compound  symmetry  method  ΔEf [eV per atom]
Ni6SnO8  Cc  PBE+U  -0.86
Zn2AsBr  R-3m  r2SCAN meta-GGA  -0.36
GeHf2N4  Pm  PET-OMAD-S (machine-learned potential)  -1.07
Na3F2Cl  C2/c  DFT (PBEsol)  -2.35
PbTiO2S  P4/mmm  RPBE  -1.68
Sc3GaN4  Cmmm  SevenNet-l3i5 (machine-learned potential)  -1.46
MgGeN2  R3m  DFT (PBE)  -0.33
PtIr  P-3m1  DFT (PBEsol)  0.10
In4P3As  Amm2  optB88-vdW  -0.22
hexagonal LiZnSb  -  DFT (PBEsol)  -0.37
Mg2Cd2P2BrCl  C2  PET-OMAD-S (machine-learned potential)  -0.68
MgSnO3  R3m  DFT (PBE)  -1.68